First-principles data

| Crystal | Symmetry | System | Method | Remark | Result |
|---|---|---|---|---|---|
| Ru in place of one Si atom 3.1 Å below the Ni-terminated δ-Ni2Si(100) surface | - | axes b < a < c | rev-vdW-DF2 | this method missed its lab check on pure metals; a whole plane shifted sideways, so it may depend on the slab's size; reference state: metastable, as a structure with a displaced host atom lies lower | impurity segregation energy, E(this site) − E(same site type 3.5 Å deep) -0.07 eV |
| substitutional Ni impurity at a lattice site 2.3 Å beneath the (111) surface of Pd | - | - | RPBE on rescaled rev-vdW-DF2 geometries | the same calculation in rev-vdW-DF2 missed its lab check on pure metals; magnetic, but relaxed without spin; reference state: magnetic, but relaxed without spin | impurity segregation energy, E(this site) − E(same site type 4.5 Å deep) -0.03 eV |
| cubic GaP | No. 216 | substitutional O on the P site at the (111) intrinsic stacking fault, defect charge of +1 | PBEsol on rescaled r2SCAN geometries (VASP) | not checked against measurements; uncertain by about 0.005 eV from the potential step across the fault | dopant segregation energy at the site closest to the fault plane, taken from the side of the polar fault with the lower dopant energy, negative values meaning segregation is favored -0.006 eV; dopant segregation energy at the most favorable site near the fault, taken from the side of the polar fault with the lower dopant energy, negative values meaning segregation is favored -0.017 eV |
| GaAs | F-43m | interstitial H at the coherent twin boundary on (111), a rotation twin, charge +1 | r2SCAN (VASP) | not checked against measurements; uncertain by about 0.005 eV from the potential step across the fault | minimum segregation energy over sites in the planar fault, for the side of the polar fault on which the defect has the lower energy, negative if bound to the fault -0.055 eV |
| Al3Sc | Pm-3m | Hf on Sc's site at the superlattice intrinsic stacking fault on (111), with a shift of 1/3[-1-12] | DFT-r2SCAN | not checked against measurements | E_seg at the site nearest the fault plane, negative for binding 0.095 eV; E_seg at the most stable site near the fault, negative for binding 0.015 eV; change in fault energy per 1% of sites, estimated for a dilute random solid solution 1.9 mJ/m² |
| Ag | Fm-3m | Ni on Ag's site at the coherent twin boundary on (111) | RPBE on r2SCAN geometries | not checked against measurements | E_seg at the site nearest the fault plane, negative for binding 0.015 eV; E_seg at the most stable site near the fault, negative for binding 0.008 eV |
| cubic GaSb | No. 216 | interstitial sodium at a (110) antiphase domain boundary, defect charge of +1 | r2SCAN (VASP) | not checked against measurements | E_seg at the most favorable fault site, negative for attraction to the fault 0.053 eV; E_seg at the most stable site near the fault, negative for binding -0.048 eV |
| hexagonal SiC | No. 186 | substitutional V on the Si site at the (4,2) single Shockley stacking fault on the (0001) plane, polytype 6H, Zhdanov numbers along the outward normal of the Si face, net charge +1 | PBEsol on r2SCAN geometries | not checked against measurements | dopant segregation energy at the site closest to the fault plane, taken from the side of the polar fault with the lower dopant energy, negative values meaning segregation is favored 0.011 eV; dopant segregation energy at the most favorable site near the fault, taken from the side of the polar fault with the lower dopant energy, negative values meaning segregation is favored -0.008 eV |
| cubic ZnSe | No. 216 | substitutional P on the Se site at the (111) intrinsic stacking fault, defect charge of -1 | HSE06 on r2SCAN geometries | not checked against measurements | dopant segregation energy at the site closest to the fault plane, taken from the side of the polar fault with the lower dopant energy, negative values meaning segregation is favored 0.024 eV; dopant segregation energy at the most favorable site near the fault, taken from the side of the polar fault with the lower dopant energy, negative values meaning segregation is favored 0.003 eV |
| cubic Pt | No. 225 | Al solute atom at an Pt lattice site, coherent TB on (111), | DFT-r2SCAN | not checked against measurements | E_seg at the site nearest the fault plane, negative for binding 0.025 eV; E_seg at the most stable site near the fault, negative for binding -0.020 eV |
| hexagonal ZnO | No. 186 | Se_O at the (112̄0) prismatic stacking fault, displacement vector 1/2[11̄01], charge state 0 | DFT-r2SCAN | not checked against measurements | E_seg at the site nearest the fault plane, negative for binding -0.300 eV |
| InP | F-43m | O on P's site at the antiphase boundary on (110), after sliding sideways from the ideal structure, charge +1 | PBEsol on r2SCAN geometries | not checked against measurements; the reference site may not be converged | E_seg at the site nearest the fault plane, negative for binding 0.276 eV; E_seg at the most stable site near the fault, negative for binding -0.262 eV |